{"formula": "SnSi3", "sg": "P3m1", "xc": "r²SCAN", "cell volume per atom [Å3/atom]": 23}
{"formula": "FeCu2GeTe4", "sg": "I-42m", "case": "at p = 4 GPa", "xc": "rSCAN", "net magnetic moment μ [Bohr magnetons per atom]": 0.5}
{"formula": "GeSi7", "sg": "R3", "xc": "DFT-LDA", "cell volume per atom [Å3/atom]": 18}
{"formula": "TiZrPb2O6", "sg": "P4/mmm", "xc": "GGA-PBEsol", "lowest zone-centre optic mode frequency (negative when imaginary) [1/cm]": -208.7}